Relaxed structures from a DFT study of the gas-phase ligand exchange HfF4 + GeH4 → HfHF3 + GeH3F

They can include metastable forms and fragments. Learned potentials proposed many of the starting structures.

The products' complex (4 F, 1 Ge, 4 H and 1 Hf atoms, singlet), relaxed in ωB97X-D3(BJ):
10
pbc="F F F"
Hf -0.421 -1.613 -0.217
F -1.33 -2.991 -1.166
F 1.124 -2.533 0.439
F -0.332 -0.237 -1.585
F 0.576 0.156 0.823
Ge 0.524 1.865 0.226
H -1.712 -1.267 1.069
H -0.945 2.12 -0.085
H 1.476 1.886 -0.96
H 1.04 2.613 1.455
